First-principles data

| Crystal | Space group | Case | Method | Result |
|---|---|---|---|---|
| Hf3S3Se2Te | - | neutral S(Se) center (site 1 of 2) in a sheet, 27-site supercell | HSEsol | computed maximum gap around the Fermi energy 0.732 eV; computed energy separation between the highest filled and lowest empty states 0.732 eV |
| RhIn2 | I4/mcm | - | OFR2 | N(E) within ~0.2 eV of EF 0.491 states/eV per atom |